Formula, Symmetry, System, Method, Remark, Result
HfMoCN, P31m, "W substituting for Mo (3-fold site), 1 in 9", r2SCAN+SOC, doubtful: it includes the strain energy of another functional's geometry, ΔE_sub 0.2 eV
NbSe4Sn, C2/m, -, r2SCAN+D3(BJ), -, mean layer spacing 6.019 angstrom